Simulation summary

## vacuum-separated HfO2 (112) slab containing 8 cation planes and constructed from the tetragonal structure (space group P42/nmc), indexed on a 3.6 × 3.6 × 5.2 Å cell, at -3% biaxial strain, bare
r²SCAN+rVV10 results
remark: not checked against measurements; it may have no barrier to the lower form; only metastable
γ_surf (mean of both faces, relative to the equally strained crystal): 1.95 J m⁻²
total energy minus that of the strain-free bulk P21/c structure: 715.0 meV per cation
ΔE above the lowest-energy configuration found for the same film: 33 meV per cation
magnitude of the vacuum-level step across the film: 0.00 eV

## vacuum-separated ZrO2 (001) slab containing 6 cation planes and constructed from the tetragonal structure (space group P42/nmc), indexed on a 3.6 × 3.6 × 5.2 Å cell, at +3% biaxial strain, bare, held to its symmetry
LDA on r²SCAN+rVV10 geometries results
remark: not checked against measurements; keeps its phase only while its symmetry is held
γ_surf (mean of both faces, relative to the equally strained crystal): 1.61 J m⁻²
total energy minus that of the strain-free bulk P21/c structure: 683.1 meV per cation
magnitude of the vacuum-level step across the film: 0.00 eV

## free-standing (010) slab of monoclinic (P21/c) Hf0.5Zr0.5O2 with 6 cation layers, Hf and Zr in alternate planes, 1×2 cell, bare
HSE06 on r²SCAN+rVV10 geometries results
remark: not checked against measurements
γ_surf (mean of both faces): 1.35 J m⁻²
E − E(bulk monoclinic P21/c): 374.0 meV per cation
magnitude of the vacuum-level step across the film: 0.02 eV